Simulation summary

With HSE06 on r2SCAN geometries, we obtain for an In atom (bonded to 6 O; 2.22 Å from the defect) at an O vacancy (charge +2; the missing O was bonded to 4 In; nearest metals In at 2.1 Å, In at 2.2 Å, In at 2.6 Å, In at 2.9 Å and In at 3.5 Å) in amorphous oxide with a metal composition of In:Ga:Zn = 2:1:1 (remark: such values missed their lab check, which had only other elements; a learned potential made the glass) a QCC C_Q for In-115 of 250 MHz.

With r2SCAN meta-GGA, we obtain for an In atom (with a share of the trapped electrons; neighbours O at 2.12, 2.14 and 2.17 Å; nearest metal Zn at 2.62 Å; 2.55 Å from the defect) at interstitial H (charge -1; as a hydroxyl; nearest metals In at 2.6 Å, Zn at 2.6 Å, Ga at 2.7 Å, Ga at 2.8 Å and In at 3.0 Å) in amorphous InGaZnO4 (remark: such values missed their lab check, which had only other elements; a learned potential made the glass; metals trap two of the electrons, and in HSE06 such forms are almost never as stable as charge +1; includes a lasting rearrangement of the glass) a QCC C_Q for In-115 of -367 MHz and a quadrupolar asymmetry parameter ηQ of 0.45.